formula  space group  case  functional  remark  heat of formation [eV/atom]
tetragonal YSc7In4N12  I4mm  -  r²SCAN  -  -1.37
rhombohedral GeSb2STe3  R3m  2D sheet, thickness 1 layer  PET-MAD-S 1.6 (machine-learned potential)  doubtful: it includes the strain energy of another functional's geometry  -0.09
monoclinic RbH2ZnOI3  Cc  -  GGA-PBEsol  -  -1.12
B3C6P2N  P1  -  WC  doubtful: it includes the strain energy of another functional's geometry  0.14